At the r²SCAN level, a Ga atom (bonded to 4 O; 2.52 Å from the defect) at an O vacancy (charge +2; the missing O was bonded to 1 Ga and 2 Zn; nearest metals Zn at 2.2 Å, Zn at 2.4 Å, Ga at 2.5 Å, Ga at 2.7 Å and Ga at 2.7 Å) in amorphous InGaZnO4 (cooled at 270 K/ps) (remark: not checked against measurements; a learned potential made the glass; includes a lasting rearrangement of the glass; without the cell's charged background, about 0.2 eV higher per unit of positive charge; with the core hole its sign may differ) shows a Ga 1s BE shift (initial state only) vs. mean Ga BE of the defect-free film of 0.34 eV and a defect-induced initial-state shift in the Ga 1s binding energy of the same atom of 0.56 eV.